DFT results

We ran r2SCAN+rVV10 on a ferroelectric Pca2_1 Hf$_{0.5}$Zr$_{0.5}$O$_2$(001) film sandwiched between W(110) electrodes under short-circuit conditions (8 cation planes thick, ordered alloy, bcc W strained to fit the film, abrupt single-domain model, polarization counted from cubic fluorite, with Zr in place of all the outermost cations at its top interface, polarized toward the top interface) (remark: not checked against measurements) and found that its electric field in the film perpendicular to the interfaces (positive in the polarisation direction) is 3.1 MV/cm.